DFT results

MACE-MPA-0 (machine-learned potential) run on Pd5Pt2Fe2 (C2/m) (remark: without LO-TO splitting) finished: top optical phonon = 199 cm⁻¹
rVV10 run on HgSbTeI (Cm), (010)-oriented surface, film thickness 8.5 Å finished: ionization potential = 5.16 eV